First-principles data

## InYSeS (space group P-6m2), hole-type charge carriers
HSE06 + spin-orbit coupling results
Seebeck coefficient at 900 K and a carrier concentration of 1e+18 cm⁻³: 482 μV/K
Seebeck coefficient at 900 K and a carrier concentration of 1e+19 cm⁻³: 288 μV/K
Seebeck coefficient at 900 K and a carrier concentration of 1e+20 cm⁻³: 115 μV/K

## CdIn4Sb4Se (space group R3m)
r²SCAN + spin-orbit coupling results
remark: The undoped crystal's own electrons and holes change the coefficient by 10 μV/K or more up to 10¹⁸ per cm³ at 300 K, up to 10¹⁹ at 600 K and up to 10²⁰ at 900 K, and the second set's often at heavier doping and lower temperature too. Those values, of which some even have their sign reversed, hang on the gap, and on giving electrons and holes the same relaxation time. r2SCAN can close a real gap. HSE06 gives these bands a gap of 0.09 eV
carrier concentration n = p in the undoped material at 300 K: 6.5e+17 cm⁻³
carrier concentration n = p in the undoped material at 600 K: 2.3e+18 cm⁻³
carrier concentration n = p in the undoped material at 900 K: 5.7e+18 cm⁻³

## LiCsCl2 (space group C2/c)
HSE results
optical permittivity ε_opt: 2.46
refractive index (RI): 1.57
birefringence Δn: 0.020
optical reflectivity at photon energies below E_g: 0.049
electronic contribution to the polarizability: 9.02 Å³ per formula unit

## Cu(PF6)F (space group Imma)
r²SCAN results
remark: without LO-TO splitting
maximum zone-center phonon frequency (no LO-TO splitting): 945 cm-1

## Cu3Sr2O4Cl2 (space group I4/mmm), at 300 K
r²SCAN results
v_median of heat carriers along the axis of largest κ: 2.3 km s⁻¹
κ-weighted median phonon lifetime for transport along the most conductive direction: 5.4 ps

## sodium cadmium phosphate (space group Pnma)
r²SCAN results
mean Na on-site force constant: 64 N/m
mean Cd on-site force constant: 143 N/m
mean P on-site force constant: 978 N/m
mean O on-site force constant: 317 N/m

## Sn3In2S7 (space group P2_1/m), electrons as charge carriers
r²SCAN + spin-orbit coupling results
remark: The undoped crystal's own electrons and holes change the coefficient by 10 μV/K or more up to 10¹⁸ per cm³ at 600 K and up to 10¹⁹ at 900 K, and the second set's often at heavier doping and lower temperature too. Those values hang on the gap, and on giving electrons and holes the same relaxation time. r2SCAN usually makes a gap too narrow. HSE06 gives these bands a gap of 1.02 eV
Seebeck coefficient at 300 K and a carrier concentration of 1e+18 cm⁻³: -539 μV/K
Seebeck coefficient at 300 K and a carrier concentration of 1e+19 cm⁻³: -342 μV/K
Seebeck coefficient at 300 K and a carrier concentration of 1e+20 cm⁻³: -160 μV/K
Seebeck coefficient at 300 K and a carrier concentration of 1e+21 cm⁻³: -41 μV/K

## InPSeS3 (space group P1)
r²SCAN+rVV10 and r²SCAN results
dominant Raman mode frequency: 212 cm-1
percentage of the total Raman spectral area in the strongest line: 22
scattering efficiency of the strongest Raman line: 1500 ×10⁻⁹ per cm per sr
Raman efficiency (total): 6800 ×10⁻⁹ per cm per sr
average electronic dielectric constant: 5.63

## Bi3(TeO6)(BO3) (space group P63), electrons
r²SCAN + spin-orbit coupling results
peak relaxation-time-normalized power factor at 300 K: 6.6 ×10¹⁰ W/(m K² s)
peak relaxation-time-normalized power factor at 600 K: 14 ×10¹⁰ W/(m K² s)
peak relaxation-time-normalized power factor at 900 K: 18 ×10¹⁰ W/(m K² s)

## Zn4CdTe4S (space group Imm2), electrons as charge carriers
HSE06 + spin-orbit coupling results
Seebeck coefficient at 300 K and a carrier concentration of 1e+18 cm⁻³: -238 μV/K
Seebeck coefficient at 300 K and a carrier concentration of 1e+19 cm⁻³: -85 μV/K
Seebeck coefficient at 300 K and a carrier concentration of 1e+20 cm⁻³: -24 μV/K

## Ruddlesden-Popper Ti2Ca3O7, electrons as charge carriers
r²SCAN + spin-orbit coupling results
Seebeck coefficient at 900 K and a carrier concentration of 1e+18 cm⁻³: -690 μV/K
Seebeck coefficient at 900 K and a carrier concentration of 1e+19 cm⁻³: -492 μV/K
Seebeck coefficient at 900 K and a carrier concentration of 1e+20 cm⁻³: -294 μV/K
Seebeck coefficient at 900 K and a carrier concentration of 1e+21 cm⁻³: -108 μV/K

## TiFePt2 (space group I4/mmm)
GGA-PBEsol results
spin-resolved e-ph coupling parameter λ (minority spin): 0.36
transport e-ph coupling strength of minority-spin electrons: 0.38